BiSF [P6$_{3}$mc, #186], (11$\bar{2}$0) face, 8.1 Å thick by N12 → calculated smallest direct gap 2.194 eV
ordered Mg$_{0.5}$Hg$_{0.5}$O [C2/c, #15], (001) face, 8.0 Å thick by DFT (LDA) → calculated smallest direct gap 2.317 eV
BaCu2Sb2Se6 [P-1], (010) surface, 13.6 Å film by HISS → calculated smallest direct gap 1.670 eV
PbZnTe$_{2}$ [R3m, #160] by sX-LDA → calculated smallest direct gap 1.091 eV, m$_{h}$* (harmonic average over directions) 0.408 m_e
YGe$_{2}$NbO$_{6}$ [Amm2, #38], (010) face, 6.2 Å thick by DFT-HSE06 → calculated smallest direct gap 3.994 eV
ordered Hg$_{0.8}$Zn$_{0.2}$S [I$\bar{4}$m2, #119], (100) face, 8.1 Å thick by HSE12 → calculated smallest direct gap 2.049 eV
ilmenite-type zinc metasilicate, (11$\bar{2}$0) face, 9.5 Å thick by DFT-r2SCAN → calculated smallest direct gap 3.593 eV
RaAgPoF [P4/nmm, #129], (100) face, 9.4 Å thick by N12 → calculated smallest direct gap 0.616 eV
SrPb4Se5 [Immm] by HSEsol → calculated smallest direct gap 1.331 eV
AgHg$_{2}$AlSe$_{4}$ [I$\bar{4}$2m, #121] by r2SCAN+SOC → calculated smallest direct gap 0.371 eV
BaCuSF, (100) film, about 8 Å thick by optB86b-vdW → calculated smallest direct gap 1.621 eV
SrPdF$_{6}$ [R$\bar{3}$m, #166] by DFT-PBEsol → calculated smallest direct gap 2.050 eV
magnesium iodide (MgI$_{2}$) [P3m1, #156] by HSE06+D3 → calculated smallest direct gap 4.796 eV
strontium trisulfide (SrS$_{3}$) [P$\bar{4}$2$_{1}$m, #113], (100) face, 10.0 Å thick by evGW0@PBEsol → calculated smallest direct gap 3.330 eV
CdAs2 [Pna21] by DFT-r2SCAN → calculated smallest direct gap 1.242 eV
Ga3Al2As5 [I-4m2] by DFT-PBEsol → calculated smallest direct gap 0.926 eV [lab value: Al0.40Ga0.60As (alloy, F-43m): band gap = 1.92 eV (film, 296 K, band-edge photoluminescence peak energy, composition by AES)]